First-principles data

Task: estimate the a dielectric-dependent hybrid with spin–orbit coupling result for a BaₓSr₁₋ₓTiO₃ (x = 0.5)/LaScO₃ heterostructure, strained to LaScO₃ (001).
Answer: hole barrier from the first layer into the second 0.449 eV, theoretical first layer's gap 3.13 eV and theoretical second layer's gap 6.17 eV

Task: estimate the r2SCAN+rVV10 result for a film of Hf₃Si₂ (100) on BaMg₂Bi₂ (0001).
Answer: shortest distance across 2.56 Å and interface dipole 0.314 eV

Q: What does r2SCAN+rVV10 give for a film of MoO₃ (100) on Sb₂Te₃ (0001)?
A: The work of separation is 0.358 J/m², the shortest distance across is 3.11 Å and the interface dipole is 2.19 eV.

Q: What does HSE06 with spin-orbit coupling where it matters, over all directions give for GaSiO3 (space group I41/a) (carriers: electrons)?
A: The mean electron effective mass is 2.10 electron masses.

Task: estimate the r2SCAN+rVV10 with HSE06 band edges result for rhombohedral MoS₂ (0001) with a KCuO₂ (010) overlayer, lattice match 2.
Answer: valence offset (film less substrate) -0.0602 eV and conduction offset (film less substrate) 1.47 eV

Q: What does r2SCAN+rVV10 with HSE06 band edges give for NaMgF₃ (010) with an Ag₂ZnSnS₄ (001) overlayer?
A: The valence offset (film less substrate) is 4.33 eV and the conduction offset (film less substrate) is -3.95 eV.

Task: estimate the r2SCAN+rVV10 with HSE06 band edges result for Ca₂Al₂O₅ (010) with a ZnSiN₂ (010) overlayer.
Answer: valence offset (film less substrate) 0.353 eV and conduction offset (film less substrate) -0.0558 eV

Task: estimate the r2SCAN+rVV10 with HSE06 band edges result for SrF₂ (111) with a Pb₃O₄ (110) overlayer.
Answer: valence offset (film less substrate) 4.00 eV and conduction offset (film less substrate) -3.33 eV

Q: What does r2SCAN+rVV10 with HSE06 band edges give for CaTiO₃ (010) with a NaInS₂ (101̄4) overlayer?
A: The valence offset (film less substrate) is 1.21 eV and the conduction offset (film less substrate) is 0.0884 eV.

Task: estimate the r2SCAN result for Ti₃Ga deposited on a-ZrO₂ (remark: a learned potential made the glass; this method failed a lab check: effective work function on HfO₂).
Answer: effective work function 3.77 eV

Q: What does r2SCAN+rVV10 give for WTeSe on MoSSe?
A: The binding energy is 17.6 meV/Å², the spacing is 3.53 Å and the interface dipole is 0.0101 eV.

Task: estimate the r2SCAN+rVV10 result for a film of Ta₂B (001) on NiO (100).
Answer: shortest distance across 2.11 Å and interface dipole 1.54 eV

Task: estimate the r2SCAN+rVV10 with HSE06 band edges result for MgI₂ (0001) with a CaZn₂As₂ (0001) overlayer.
Answer: valence offset (film less substrate) 3.04 eV and conduction offset (film less substrate) 0.114 eV

Q: What does r2SCAN with HSE06 band edges give for the Sn–ZnTe (001) interface (remark: this method failed a lab check: a barrier's change between two contacts on one III–V crystal; this method failed a lab check: a barrier's change between two nitrides or other such compounds on Si or Ge)?
A: The electron barrier is 1.18 eV and the hole barrier is 0.778 eV.

Task: estimate the r2SCAN+rVV10 with HSE06 band edges result for HfTe₅ (010) on top of Bi₄O₇ (100), lattice match 2 (remark: this method failed a lab check: a barrier's change between two metals on one substrate).
Answer: electron barrier 1.22 eV and hole barrier 0.874 eV

Q: What does r2SCAN+rVV10 with HSE06 band edges give for Im-3m Nb(110) on P-3m1 La2O2S(0001), fit 2 (remark: this method failed a lab check: a barrier's change between two metals on one substrate)?
A: The electron barrier is 0.702 eV and the hole barrier is 3.38 eV.